[PBEsol] orthorhombic MgCdO2 (magnesium cadmium oxide) in Pmmn: cell volume per atom = 11.3 Å^3/atom
[PET-OMat-S (machine-learned potential)] Sr8PtAu in C2/m: ΔHf = -0.38 eV per atom
[MACE-MPA-0 (machine-learned potential)] rhombohedral Cu6Se3S in R3: ΔHf = -0.13 eV per atom
[SevenNet-0 (machine-learned potential)] hexagonal Ba-Rh-Al compound BaRh3Al2 in P6/mmm: B0 = 109 GPa
[r2SCAN] orthorhombic Sc4InN5 (scandium indium nitride) in Immm: B0 = 206 GPa
[PET-OMat-S (machine-learned potential)] tetragonal Pd-Cu-Zn compound Pd2Cu2Zn in I4/mmm: elastic tensor component C44 = 87.30 GPa, isotropic Poisson ratio (VRH) = 0.355, longitudinal wave speed cL in a polycrystal = 4.568 km/s, polycrystalline transverse sound velocity = 2.163 km/s, θD from the mean sound velocity = 303.8 K
[r²SCAN+D3(BJ)] monoclinic TlSeO3F in P21/m: ΔHf = -1.09 eV per atom
[r2SCAN] trigonal Sr3Ag2Mg2P4 (strontium silver magnesium phosphide) in P-3m1, -2% biaxial strain in the (10-10) plane: cell volume per atom = 22.7 Å^3/atom